LaPdZnPb₂ (I4̄m2) by r²SCAN => lowest optical phonon at the zone centre (negative if imaginary) -56.07 cm⁻¹
BaPd2Ag4 (I4/mmm) by HSE06 => lowest optical phonon at the zone centre (negative if imaginary) 59.52 cm⁻¹
Ta2CSe2 (R-3m) by rVV10 => lowest optical phonon at the zone centre (negative if imaginary) 96.18 cm⁻¹
RbCaSbI₆ (P312) by r²SCAN => lowest optical phonon at the zone centre (negative if imaginary) 16.77 cm⁻¹, mean electronic relative permittivity 3.805, long-wavelength refractive index (mean over directions) 1.951, birefringence (extraordinary less ordinary index) -0.170
V₅Fe (Cmmm) by HSE06 => lowest optical phonon at the zone centre (negative if imaginary) 217.9 cm⁻¹
Cd₅Hg₂S₆Se (Imm2) by r²SCAN => lowest optical phonon at the zone centre (negative if imaginary) 16.88 cm⁻¹
TbZnSn₂ (P4/nmm) by SevenNet-0 (machine-learned potential) => lowest optical phonon at the zone centre (negative if imaginary) 26.60 cm⁻¹
rock-salt cadmium monoxide, +2.4% equibiaxial strain in (001) by HISS => lowest optical phonon at the zone centre (negative if imaginary) 187.9 cm⁻¹
Na2PbSe2O8 (R-3m) by GGA-PBEsol => lowest optical phonon at the zone centre (negative if imaginary) -77.70 cm⁻¹, mean electronic relative permittivity 3.389, long-wavelength refractive index (mean over directions) 1.841, birefringence (extraordinary less ordinary index) -0.132
Ba3In2As3P (C2) by r²SCAN => lowest optical phonon at the zone centre (negative if imaginary) 40.26 cm⁻¹
Pt3Al (Pm-3m), -0.8% biaxial strain in the (110) plane by LDA => lowest optical phonon at the zone centre (negative if imaginary) 105.8 cm⁻¹
L12 Mn3Ge (Pm-3m) by GGA-PBEsol => lowest optical phonon at the zone centre (negative if imaginary) 183.9 cm⁻¹